Computed values

At the r²SCAN ΔSCF on r²SCAN+rVV10 geometries level, a surface Ru atom (bonded to 9 Ru, and to N of the adsorbate; 0.1 Å above the adsorbate-free surface's top heavy atom) beside reacted SiMe3(NHSiMe3) (split into C5H16NSi2 (on Ru) and CH3 (on Ru)) on bare Ru(0001) (coverage 0.99 per nm²) (remark: its lab check passed, but had no case like this; other products may be lower) shows a Ru 3d5/2 core-level binding energy relative to EF (calibrated against one experimental peak) of 279.83 eV, a ΔBE(Ru 3d5/2) vs. the substrate peak of -0.16 eV, an initial-state term of ΔEB(Ru 3d5/2) relative to the substrate line of -0.14 eV and a final-state (screening) contribution to the Ru 3d5/2 binding energy shift from the substrate line of -0.02 eV.